DFT results

* bond-breaking step HCOOH* → HCOO* + hydrogen adatom on iridium (111) with a preadsorbed CH2CHCH2 density of 2.9 nm⁻², 1.03 nm² cell: harmonic transition-state theory on rev-vdW-DF2 (remark: this method missed its lab check on clean surfaces' barriers; any barrier to entering the layer is left out) log10 of the reaction probability per collision from the gas (300 °C, if the layer doesn't block it) 0.0
* the reaction Si3H8* → SiH3SiHSiH3* + H* on Si-terminated TaSi2(10-12) precovered with 3.9 N(CH3)2 per nm², 1.53 nm² cell: harmonic transition-state theory on rev-vdW-DF2 (remark: this method missed its lab check on clean surfaces' barriers; the saddle has no imaginary mode on a rigid slab; the layer rearranges into a higher form than its reference, and a lower one may exist; the saddle is mainly another motion than the bond's breaking) log10 of the reaction probability per collision from the gas (300 °C, if the layer doesn't block it) -10.2
* SiH3CH3* → CH3* + SiH3* on Cl-precovered, Si-terminated NbSi2(10-12) (9.1 Cl/nm²), 1.53 nm² cell: harmonic transition-state theory on optB88-vdW//rev-vdW-DF2 (remark: the same calculation in rev-vdW-DF2 missed its lab check on clean surfaces' barriers; the layer has a lower arrangement that the search missed; the surface itself rearranges; the layer rearranges into a lower form than its reference; the search may have missed a lower arrangement of the layer; may include a further rebuilding of the surface; only an estimate, as no saddle converged) log10 of the reaction probability per collision from the gas (300 °C, if the layer doesn't block it) -15.9
* scission of Si3H8* into SiH3SiH2* and SiH3* on Si-terminated MoSi2 (112) in its tetragonal form, precovered with 6.5 Br atoms per nm², 1.24 nm² cell: harmonic transition-state theory on rev-vdW-DF2 (remark: this method missed its lab check on clean surfaces' barriers; the layer has a lower arrangement that the search missed; the barrier may be too high, as the path starts above the reactants' lowest state; the surface itself rearranges; the layer rearranges into a higher form than its reference, and a lower one may exist) log10 of the reaction probability per collision from the gas (300 °C, if the layer doesn't block it) -17.9
* reaction Sc(N(CH3)2)3* → Sc(N(CH3)2)2* + N(CH3)2* on Al/Sc-terminated Al3Sc(111) precovered with 15.3 Al per nm², 2.03 nm² cell: harmonic transition-state theory on rev-vdW-DF2 (remark: this method missed its lab check on clean surfaces' barriers; the surface itself rearranges; only an estimate, as no saddle converged; may be too fast, as any rise to the separated fragments isn't counted) log10 of the reaction probability per collision from the gas (300 °C) 0.0
* reaction RuCl2(CO)3* → RuCl(CO)3* + Cl* on Al-terminated RuAl(100) precovered with 5.6 CH3 per nm², 1.07 nm² cell: harmonic transition-state theory on r2SCAN+rVV10//rev-vdW-DF2 (remark: the same calculation in rev-vdW-DF2 missed its lab check on clean surfaces' barriers; the layer rearranges into a higher form than its reference, and a lower one may exist; any barrier to entering the layer is left out; may be too fast, as any rise to the separated fragments isn't counted) log10 of the reaction probability per collision from the gas (300 °C, if the layer doesn't block it) 0.0
* reaction Al(CH3)2Cl* → Al(CH3)Cl* + CH3* on Al/Ir-terminated IrAl(110) precovered with 9.8 F per nm², 1.02 nm² cell: harmonic transition-state theory on r2SCAN+rVV10//rev-vdW-DF2 (remark: the same calculation in rev-vdW-DF2 missed its lab check on clean surfaces' barriers; the layer has a lower arrangement that the search missed; the barrier may be too high, as the path starts above the reactants' lowest state; the saddle has no imaginary mode on a rigid slab; the surface itself rearranges; the layer rearranges into a higher form than its reference, and a lower one may exist; the search may have missed a lower arrangement of the layer; may include a further rebuilding of the surface; an earlier saddle may be higher; may be too fast, as any rise to the separated fragments isn't counted; further bonds break past the saddle) log10 of the reaction probability per collision from the gas (300 °C, if the layer doesn't block it) 0.0
* N2O* → NO* + N* on Ru(0001) at a p-cymene precoverage of 0.6 nm⁻², 1.59 nm² cell, cymene: p-cymene: harmonic transition-state theory on r2SCAN+rVV10//rev-vdW-DF2 (remark: the same calculation in rev-vdW-DF2 missed its lab check on clean surfaces' barriers; any barrier to entering the layer is left out) log10 of the reaction probability per collision from the gas (300 °C, if the layer doesn't block it) 0.0